V2PtC (P63/mmc) by DFT (r2SCAN) => interband ε2 (3 eV) 15, interband ε2 (5 eV) 12
Rh2TaAl (I4/mmm) by DFT (r2SCAN) => interband ε2 (0.5 eV) 30, interband ε2 (0.75 eV) 23, interband ε2 (1 eV) 19, interband ε2 (1.25 eV) 20, interband ε2 (1.5 eV) 20, interband ε2 (2 eV) 19
ScCu2Ga (P63/mmc) by DFT (r2SCAN) => interband ε2 (3 eV) 13, interband ε2 (5 eV) 8.0
Dy6FeTe2 (P-62m) by r2SCAN+rVV10 => interband ε2 (0.5 eV) 71, interband ε2 (0.75 eV) 42, interband ε2 (1 eV) 32, interband ε2 (1.25 eV) 24, interband ε2 (1.5 eV) 22, interband ε2 (2 eV) 15
orthorhombic BaAu₄Si₂ (Cmmm) by DFT (r2SCAN) => interband ε2 (0.5 eV) 32, interband ε2 (0.75 eV) 21, interband ε2 (1 eV) 15, interband ε2 (1.25 eV) 14, interband ε2 (1.5 eV) 16, interband ε2 (2 eV) 16
monoclinic Ca₂Cu₇Al₃ (P2/m) by DFT (r2SCAN) => interband ε2 (0.5 eV) 95, interband ε2 (0.75 eV) 51, interband ε2 (1 eV) 29, interband ε2 (1.25 eV) 17, interband ε2 (1.5 eV) 11, interband ε2 (2 eV) 6.7
trigonal Zr₃NbSn₂C₂ (P3m1) by DFT (r2SCAN) => interband ε2 (0.5 eV) 41, interband ε2 (0.75 eV) 30, interband ε2 (1 eV) 29, interband ε2 (1.25 eV) 21, interband ε2 (1.5 eV) 17, interband ε2 (2 eV) 16
tetragonal Ca₂NiRuSi₂ (P-4m2) by DFT (r2SCAN) => interband ε2 (0.5 eV) 27, interband ε2 (0.75 eV) 18, interband ε2 (1 eV) 25, interband ε2 (1.25 eV) 25, interband ε2 (1.5 eV) 26, interband ε2 (2 eV) 13
tetragonal Sc₂Cu₃Ag (P4mm) by DFT (r2SCAN) => interband ε2 (0.5 eV) 26, interband ε2 (0.75 eV) 12, interband ε2 (1 eV) 14, interband ε2 (1.25 eV) 21, interband ε2 (1.5 eV) 15, interband ε2 (2 eV) 16
orthorhombic YZr₂NiCu₂Al₃ (Amm2) by DFT (r2SCAN) => interband ε2 (0.5 eV) 62, interband ε2 (0.75 eV) 44, interband ε2 (1 eV) 32, interband ε2 (1.25 eV) 27, interband ε2 (1.5 eV) 25, interband ε2 (2 eV) 20
hexagonal Mg₃Ir₃Zn₂B (P-62m) by DFT (r2SCAN) => interband ε2 (3 eV) 17, interband ε2 (5 eV) 7.7
monoclinic Mg₈Au₂Sn (Cm) by DFT (r2SCAN) => interband ε2 (0.5 eV) 80, interband ε2 (0.75 eV) 59, interband ε2 (1 eV) 38, interband ε2 (1.25 eV) 37, interband ε2 (1.5 eV) 38, interband ε2 (2 eV) 29